{"compound": "orthorhombic Ac3 Al1 S6", "space_group": "Cmc2₁", "method": "r2SCAN, of the electrons alone, at long wavelengths", "refractive index": 2.223, "Δn": 0.040}
{"compound": "rhombohedral C1 I2 Y2", "space_group": "R3̄m", "method": "r2SCAN, of the electrons alone, at long wavelengths", "refractive index": 2.779, "Δn": 0.605}
{"compound": "orthorhombic La2 O6 W1", "space_group": "P2₁2₁2₁", "method": "r2SCAN, of the electrons alone, at long wavelengths", "refractive index": 2.100, "Δn": 0.033}
{"compound": "K2NbSbO6", "space_group": "I4/mmm", "method": "r2SCAN, of the electrons alone, at long wavelengths", "refractive index": 2.148, "Δn": 0.020}